Simulation summary

Crystal, Case, Functional, Remark, Quadrupole coupling C_Q of ¹⁷O [MHz]
"a-InGaZnO₄ (low density, 4.75 g/cc)", "O atom (bonded to 1 In, 1 Ga and 2 Zn; 2.65 Å from the defect) at an O vacancy (charge 0; the missing O was bonded to 2 In, 1 Ga and 1 Zn; nearest metals Ga at 2.0 Å, Zn at 2.5 Å, In at 2.6 Å, In at 2.9 Å and Zn at 3.3 Å)", LAK on r²SCAN geometries, such values missed their lab check; a learned potential made the glass, -2.21